First-principles data

## Si(110)/SiO₂ interface (model A, ε = -4.0%) with Si hopping via O-Si⁴⁺-O around site 8 (θ(Si-O-Si) = 129°, 153°)
PET-MAD (a learned potential) results
formation energy relative to the atom in crystalline Si: 4.01 eV
energy change in the hop: -0.487 eV

## N hopping along Si³⁺-O-Si³⁺ at a rough Si(001)/SiO2 interface (across 21: Si-O-Si 146°)
PET-MAD (a learned potential) results
formation energy relative to the atom in crystalline Si: 2.86 eV
migration barrier: 0.0400 eV

## Si hopping along C(for Si²⁺)-NH(for O)-Si⁴⁺ at a Si(001)/SiO2 interface, model A (across 19: Si-O-Si 144°)
HSE06 results
formation energy relative to the atom in crystalline Si: 2.06 eV
energy change in the hop: 1.42 eV

## Pb hopping along O-Sn(for Si⁴⁺)-O at a Si(001)/SiO2 interface, model A (around 1: Si-O-Si 118° and 132°) at +4.2% strain
HSE06 (VASP, on a learned potential's structure) results
formation energy relative to the atom in crystalline Si: -0.773 eV
energy change in the hop: 0.839 eV

## germanium hop along the Si(0)–Si(III)–O pathway (entry 7, Si–Si bond 2.42 Å, Si–O–Si angle 128°) at the interface between (110) silicon and SiO₂ (model G, strained by +4.0%)
PET-MAD (a learned potential) results
formation energy relative to the atom in crystalline Si: 1.68 eV
energy change in the hop: 0.628 eV

## Ge jump along Si(0)–C–O with C in place of Si(II) at the SiO₂/Si(001) interface (model B, entry 12, d(Si–Si) = 2.34 Å, θ(Si–O–Si) = 138°, strain ε = +4.0%)
r²SCAN (VASP, relaxed, arrangements: 3) results
formation energy relative to the atom in crystalline Si: 2.75 eV
energy change in the hop: -2.96 eV

## antimony jump along the Si²⁺–O–Si⁴⁺ bridge at a rough interface between Si(001) and SiO₂ (across 27, Si–O–Si angle of 160°)
PET-MAD (a learned potential) results
formation energy relative to the atom in crystalline Si: 3.35 eV
migration barrier: 0.516 eV

## As hopping along Si⁰-Si²⁺-O at a rough Si(001)/SiO2 interface (entry 27: Si-Si 2.45 Å, Si-O-Si 142°)
HSE06 results
formation energy relative to the atom in crystalline Si: 0.795 eV
energy change in the hop: 0.875 eV
migration barrier: 2.16 eV

## atom of lead moving along the Si(III)-O-Si(IV) bridge (no. 18, bridging angle 143°) at the model A interface of silicon (110) and SiO₂ under an applied strain of -0.1%
r²SCAN (VASP, relaxed, arrangements: 3) results
formation energy relative to the atom in crystalline Si: 1.91 eV
energy change in the hop: -0.00540 eV

## oxygen jump via O-Si(IV)-O around site 38 (Si-O-Si angles of 123° and 116°) in model E of amorphous SiO₂
HSE06 results
formation energy relative to the atom in crystalline Si: 3.99 eV
energy change in the hop: 0.445 eV

## Na hopping along O-Sb(for Si⁴⁺)-CH2(for O) in amorphous SiO2, model D (around 16: Si-O-Si 115° and 123°)
PET-MAD (a learned potential) results
formation energy relative to the atom in crystalline Si: -3.74 eV
energy change in the hop: 0.879 eV

## Xe hopping along Si⁰-Si²⁺-O at a Si(001)/SiO2 interface, model A (entry 15: Si-Si 2.34 Å, Si-O-Si 138°) at +5.0% strain
PET-MAD (a learned potential) results
formation energy relative to the atom in crystalline Si: -1.40 eV
migration barrier: 0.227 eV